Task: estimate the DD-PBE0 result for amorphous indium zinc oxide (5:1 In:Zn) with one O replaced by N (at an O site with original In–O bond lengths of 2.09, 2.14 and 2.19 Å) (remark: a learned potential made the glass; not checked against measurements, and a related check on crystals missed; one site in one model).
Answer: transition level (-1/+1) below Ec 0.11 eV and transition level (-1/+1) above Ev 2.36 eV

Q: What does DD-PBE0 give for nitrogen incorporated in place of oxygen in an amorphous oxide of In, Ga and Zn in the atomic ratio 1:3:2 (site: O, original bonds: O–Ga 1.82 Å, O–Ga 1.88 Å, O–Zn 1.94 Å) (remark: a learned potential made the glass; not checked against measurements, and a related check on crystals missed; one site in one model)?
A: The transition level (-1/+1) below Ec is 1.66 eV and the transition level (-1/+1) above Ev is 2.24 eV.

Q: What does HISS give for self-trapped holes (a peroxide at charge +2) in amorphous In-Ga-Zn oxide (In:Ga:Zn = 10:1:1) (on atoms within a few Å of an O site at the top of the valence band, originally bonded to Zn at 1.99 Å, In at 2.00 Å, In at 2.05 Å) (remark: a learned potential made the glass; not checked against measurements, and a related check on crystals missed; one site in one model; includes a lasting rearrangement of the glass)?
A: The transition level (0/+2) below Ec is 1.69 eV and the transition level (0/+2) above Ev is 1.31 eV.

Task: estimate the HISS result for amorphous indium zinc oxide (In:Zn = 1:1 in atomic ratio) with interstitial oxygen (at a site where it rests at charge 0 as a peroxide ion, with O bonded to Zn at 1.99 Å, Zn at 2.16 Å, In at 2.21 Å, and O bonded to Zn at 2.12 Å, Zn at 2.19 Å, In at 2.30 Å) (remark: a learned potential made the glass; not checked against measurements, and a related check on crystals missed; one site in one model).
Answer: transition level (-2/0) below Ec 0.97 eV and transition level (-2/0) above Ev 1.98 eV

Task: estimate the HISS result for interstitial O in amorphous In-Ga-Zn oxide (In:Ga:Zn = 3:2:1) (at a site where it rests at charge 0 as a peroxide ion, with O bonded to In at 2.14 Å, In at 2.14 Å, and O bonded to Zn at 1.96 Å, In at 2.24 Å, Zn at 2.30 Å) (remark: a learned potential made the glass; not checked against measurements, and a related check on crystals missed; one site in one model).
Answer: transition level (-2/0) below Ec 1.50 eV and transition level (-2/0) above Ev 1.88 eV

Q: What does HISS give for N on O's site in amorphous In-Ga oxide (In:Ga = 1:2) (at an O site originally bonded to Ga at 1.83 Å, In at 2.06 Å, In at 2.15 Å) (remark: a learned potential made the glass; not checked against measurements, and a related check on crystals missed; a single hole may be bound too weakly; one site in one model)?
A: The donor level (0/+1) below Ec is 0.98 eV, the acceptor level (-1/0) below Ec is 1.78 eV, the donor level (0/+1) above Ev is 2.89 eV and the acceptor level (-1/0) above Ev is 2.09 eV.

Task: estimate the hybrid DFT (HSE06) result for an interstitial O2 molecule in amorphous In-Ga-Zn oxide (In:Ga:Zn = 1:2:1) (at a site beside a void where it rests at charge 0 as a triplet O2 molecule, with O bonded to no metal, and O bonded to no metal) (remark: a learned potential made the glass; not checked against measurements, and a related check on crystals missed; one site in one model).
Answer: acceptor level (-1/0) below Ec 0.76 eV

Q: What does HSE06 (relaxed in HSE06) give for fluorine incorporated in place of oxygen in an amorphous oxide of In, Ga and Zn in the atomic ratio 3:1:1 (O site with initial bond lengths O–Zn = 1.96, 2.06, 2.14 Å and O–In = 2.08 Å) (remark: a learned potential made the glass; not checked against measurements; one site in one model; the ion has left its site, so it's more like an interstitial near a neutral vacancy)?
A: The transition level (-1/+1) below Ec is -0.77 eV.

Task: estimate the HISS result for amorphous indium zinc oxide (In:Zn = 2:1 in atomic ratio) with interstitial hydrogen (site-averaged value) (remark: a learned potential made the glass; not checked against measurements; some of its traps are shallow in r2SCAN, and may ionise in a larger cell).
Answer: transition level (-1/+1) below Ec -0.75 eV, Ec − E(+1/-1), both charge states taken after any downhill hop -0.76 eV and level depth EC − ε(+1/-1) with charge -1 limited to the hydride form -1.01 eV

Task: estimate the HSE06 (relaxed in HSE06) result for amorphous InGaZnO4 (quenching rate = 270 K/ps) with one O atom replaced by Cl (O site, d(O–Zn) = 1.87, 1.98 Å and d(O–In) = 2.08, 2.22 Å in the pristine structure) (remark: a learned potential made the glass; not checked against measurements; one site in one model; includes a lasting rearrangement of the glass).
Answer: transition level (-1/+1) below Ec -0.24 eV

Q: What does DFT (r2SCAN) give for an interstitial O2 molecule in a-InGaZnO of composition In:Ga:Zn = 5:1:3 (cavity-adjacent position occupied in the 0 charge state by spin-triplet O2, both O atoms uncoordinated by metal) (remark: a learned potential made the glass; not checked against measurements, and a related check on crystals missed; one site in one model)?
A: The transition level (-2/0) below Ec is -0.25 eV, the acceptor level (-1/0) below Ec is -0.06 eV and the double acceptor level (-2/-1) below Ec is -0.43 eV.

Task: estimate the HSE06 (relaxed in HSE06) result for a-In-Ga-Zn-O (In:Ga:Zn = 2:1:1) containing an O_i defect (site relaxing to a peroxide at q = 0, d(O–Ga) = 2.01 Å and d(O–In) = 2.18 Å on the first O, d(O–In) = 2.20, 2.21, 2.60 Å on the second) (remark: a learned potential made the glass; not checked against measurements, and a related check on crystals missed; one site in one model).
Answer: acceptor level (-1/0) below Ec 0.40 eV, double acceptor level (-2/-1) below Ec 0.88 eV, transition level (-2/0) above Ev 1.88 eV, acceptor level (-1/0) above Ev 2.12 eV and double acceptor level (-2/-1) above Ev 1.64 eV

Q: What does HSE06 (relaxed in HSE06) give for a-In-Ga-Zn-O (In:Ga:Zn = 1:4:1) containing an O_i defect (at a site where it rests at charge 0 as a peroxide ion, with O bonded to Ga at 2.03 Å, Ga at 2.10 Å, and O bonded to Zn at 2.03 Å, In at 2.17 Å, In at 2.25 Å) (remark: a learned potential made the glass; not checked against measurements, and a related check on crystals missed; one site in one model)?
A: The double acceptor level (-2/-1) below Ec is 1.87 eV and the double acceptor level (-2/-1) above Ev is 1.17 eV.

Task: estimate the hybrid DFT (HSE06) result for amorphous gallium zinc oxide (1:5 Ga:Zn) with one O replaced by F (O site originally coordinated by four Zn atoms at 1.90, 1.95, 1.99 and 2.06 Å) (remark: a learned potential made the glass; not checked against measurements; one site in one model; includes a lasting rearrangement of the glass).
Answer: transition level (-1/+1) below Ec -0.33 eV

Task: estimate the DFT (r2SCAN) result for amorphous indium gallium oxide (In:Ga = 3:1 in atomic ratio) with interstitial oxygen (at a site where it rests at charge 0 as a peroxide ion, with O bonded to In at 2.18 Å, In at 2.20 Å, In at 2.37 Å, and O bonded to Ga at 2.14 Å, In at 2.19 Å) (remark: a learned potential made the glass; not checked against measurements, and a related check on crystals missed; a single hole may be bound too weakly; one site in one model).
Answer: acceptor level (-1/0) below Ec -0.19 eV, double acceptor level (-2/-1) below Ec 0.95 eV, acceptor level (-1/0) above Ev 1.51 eV and double acceptor level (-2/-1) above Ev 0.37 eV

Q: What does hybrid DFT (HSE06) give for a +2 charged peroxide defect (self-trapped holes) in amorphous indium gallium zinc oxide (In:Ga:Zn = 2:3:1) (on atoms within a few Å of an O site at the top of the valence band, originally bonded to Ga at 1.79 Å, In at 2.06 Å) (remark: a learned potential made the glass; not checked against measurements, and a related check on crystals missed; one site in one model)?
A: The transition level (0/+2) below Ec is 1.45 eV and the transition level (0/+2) above Ev is 1.22 eV.